Calculated properties

rock salt strontium telluride by PET-OMat-S (machine-learned potential) -> Voigt–Reuss–Hill shear modulus 20.17 GPa, Young's modulus (Voigt–Reuss–Hill average) 50.41 GPa, elastic stiffness coefficient c11 75.62 GPa, elastic stiffness coefficient c12 12.57 GPa, elastic stiffness coefficient c44 14.84 GPa, νH 0.250